{"compound": "Ti4ZnGaN2", "space_group": "P-6m2", "system": "1 + 1 superlattice", "method": "r²SCAN", "density [g/cm³]": 5.672, "mean distance to the nearest neighbour [Å]": 2.252, "lattice constant a [Å]": 3.004, "lattice constant c [Å]": 13.29, "mean distance from Zn to its 12 nearest neighbours [Å]": 2.899, "mean distance from Ga to its 12 nearest neighbours [Å]": 2.887}
{"compound": "FeRuSi4", "space_group": "P4/mmm", "system": "1 + 1 superlattice", "method": "r²SCAN", "density [g/cm³]": 5.595, "mean distance to the nearest neighbour [Å]": 2.356, "lattice constant a [Å]": 3.926, "lattice constant c [Å]": 5.185, "mean distance from Fe to its 8 nearest neighbours [Å]": 2.430, "mean distance from Ru to its 8 nearest neighbours [Å]": 2.430}
{"compound": "RbKNb2O6", "space_group": "Amm2", "system": "2 + 2 superlattice", "method": "HSE06", "density [g/cm³]": 5.056, "mean distance to the nearest neighbour [Å]": 2.056, "lattice constant a [Å]": 15.80, "lattice constant b [Å]": 5.792, "lattice constant c [Å]": 5.832, "mean distance from K to its 12 nearest neighbours [Å]": 2.860}
{"compound": "CaAsH", "space_group": "R3m", "method": "r²SCAN", "density [g/cm³]": 3.353, "mean distance to the nearest neighbour [Å]": 1.897, "lattice constant a [Å]": 4.521, "lattice constant c [Å]": 9.739, "mean distance from Ca to its 3 nearest neighbours [Å]": 2.613}